First-principles data

Task: estimate the DFT (r2SCAN) result for orthorhombic La$_{2}$MnIrN$_{4}$ (Cmmm, no. 65).
Answer: mass density 8.73 g/cc, ΔE vs. competing phases 55 meV/atom, E$_{coh}$ 5.63 eV per atom and density of states at the Fermi level 0.35 per eV per atom

Q: What does DFT (r2SCAN) give for trigonal TlYNbO$_{2}$ (P3, no. 143)?
A: The mass density is 7.55 g/cc, the ΔE vs. competing phases is 186 meV/atom, the E$_{coh}$ is 5.86 eV per atom and the density of states at the Fermi level is 0.26 per eV per atom.

Task: estimate the DFT (r2SCAN) result for ZnGa2S4 (P-3m1).
Answer: mass density 4.02 g/cc, ΔE vs. competing phases 235 meV/atom and E$_{coh}$ 3.37 eV per atom
Measurements on ZnGa2S4 (defect chalcopyrite, I-4) find a density of 3.8 g/cm³ (structure assignment uncertain).

Q: What does DFT (r2SCAN) give for tetragonal BaO (P$\bar{4}$b2, no. 117)?
A: The mass density is 4.53 g/cc and the E$_{coh}$ is 4.95 eV per atom.
Experimentally, BaO (Fm-3m) has a cohesive energy of 5.0837 eV per atom (0 K). Experimentally, BaO (rock salt, Fm-3m) has a density of 5.992 g/cm³ (298 K, X-ray density).

Q: What does DFT (r2SCAN) give for monoclinic LaAgRuO$_{4}$ (P2$_{1}$/c, no. 14)?
A: The mass density is 7.19 g/cc, the ΔE vs. competing phases is 71 meV/atom, the E$_{coh}$ is 5.37 eV per atom and the density of states at the Fermi level is 0.18 per eV per atom.

Q: What does r2SCAN+rVV10 give for monoclinic MnFeSe$_{2}$I (P2$_{1}$/m, no. 11)?
A: The mass density is 5.13 g/cc, the ΔE vs. competing phases is 57 meV/atom and the E$_{coh}$ is 3.62 eV per atom.

Task: estimate the DFT (r2SCAN) result for Ti3MnC (P4/nmm).
Answer: mass density 5.03 g/cc, E$_{coh}$ 5.32 eV per atom and density of states at the Fermi level 0.774 per eV per atom

Task: estimate the DFT (r2SCAN) result for orthorhombic AlGe$_{2}$MoN$_{5}$ (Cmc2$_{1}$, no. 36).
Answer: mass density 5.72 g/cc and E$_{coh}$ 5.15 eV per atom

Q: What does r2SCAN+rVV10 give for Ag2CdGeTe4 (P-421m)?
A: The mass density is 5.96 g/cc, the ΔE vs. competing phases is 21 meV/atom and the E$_{coh}$ is 2.87 eV per atom.

Q: What does DFT (r2SCAN) give for Ba2NiRuTe6 (P-1)?
A: The mass density is 6.18 g/cc, the ΔE vs. competing phases is 73 meV/atom, the E$_{coh}$ is 3.83 eV per atom and the density of states at the Fermi level is 0.29 per eV per atom.

Q: What does DFT (r2SCAN) give for Ga3Al2N5 (Cmc21)?
A: The mass density is 5.04 g/cc, the ΔE vs. competing phases is 2 meV/atom and the E$_{coh}$ is 5.01 eV per atom.

Q: What does DFT (r2SCAN) give for Heusler Fe$_{2}$TiAl?
A: The mass density is 6.38 g/cc, the ΔE vs. competing phases is 43 meV/atom and the density of states at the Fermi level is 0.78 per eV per atom.

Task: estimate the DFT (r2SCAN) result for orthorhombic ZnNbF$_{6}$ (Pnma, no. 62).
Answer: mass density 4.88 g/cc, ΔE vs. competing phases 34 meV/atom and E$_{coh}$ 4.63 eV per atom

Task: estimate the DFT (r2SCAN) result for MnFe6 (P-6m2).
Answer: mass density 7.45 g/cc, ΔE vs. competing phases 145 meV/atom, E$_{coh}$ 4.31 eV per atom and density of states at the Fermi level 0.48 per eV per atom

Task: estimate the r2SCAN+U result for rhombohedral CoAlO$_{3}$ (R3c, no. 161) (NSP calculation).
Answer: mass density 5.23 g/cc

Task: estimate the r2SCAN+rVV10 result for triclinic YNbPd$_{2}$Se$_{5}$ (P1, no. 1).
Answer: mass density 6.31 g/cc, ΔE vs. competing phases 113 meV/atom, E$_{coh}$ 4.71 eV per atom and density of states at the Fermi level 0.42 per eV per atom